compound; symmetry; case; functional; remark; result
triclinic TaNb₂Si₄Ge₂; P1, no. 1; -; DFT-HSE06; -; heat of formation -0.50 eV/atom
MgNiP; P4/nmm; -; SCAN+rVV10; -; density of states N(E) averaged over approximately E_F ± 0.2 eV 0.498 states/eV per atom
rhombohedral Li₆UO₆ (hexalithium uranate); R-3m, no. 166; (10-11)-oriented surface, 5.2 Å slab; rVV10+SOC; doubtful: it includes the strain energy of another functional's geometry; E_surf 0.60 J/m2
triclinic Ga₈Te₃Se₄S; P1, no. 1; phosphorus-on-selenium substitution (site 3 of 4), 1 out of 8; TASK; doubtful: the moment doesn't fit the electron count, so bands are partly filled on this k-mesh; "net magnetic moment of the simulation cell (spin only) 0.556 μ_B; max. atomic spin moment m_s 0.057 μ_B"
cubic ordered Ba₀.₅Ca₀.₅Au; Fm-3m, no. 225; -; HSEsol; -; "density of states N(E) averaged over approximately E_F ± 0.2 eV 0.526 states/eV per atom; ⟨v_F⟩ 6.756 10⁵ m/s"
monoclinic NaZnSO₄F; C2/c, no. 15; phosphorus-on-oxygen substitution (site 2 of 2), 1 out of 16; DFT-PBEsol; -; "net magnetic moment of the simulation cell (spin only) 1 μ_B; max. atomic spin moment m_s 0.396 μ_B"
triclinic Co₃NiPt₄Se₁₆; P1, no. 1; -; DFT-r2SCAN; -; density of states N(E) averaged over approximately E_F ± 0.4 eV 0.288 states/eV per atom
rhombohedral Zr₃V₂C₅; R-3m, no. 166; neutral zirconium-site vacancy (site 1 of 2), supercell of 40 atoms; r2SCAN+SOC; -; density of states N(E) averaged over approximately E_F ± 0.4 eV 0.365 states/eV per atom